DFT results

Compound  Space group  System  Method  Remark  net magnetic moment μ [μB per atom]
MoReS4  P-6m2  under 1.5 GPa  r2SCAN+rVV10  -  0.14
MnZnSc4Se8  F-43m  -  DFT (PBEsol)  -  0.36
CrSn2  P6222  +1.5% biaxial strain in the (0001) plane  v2-sregTM  -  0.90
KFeO6I  P312  at 5 GPa  LDA+U  doubtful: it relaxed to a cell whose proportions differ from the given one's by over 8%  0.44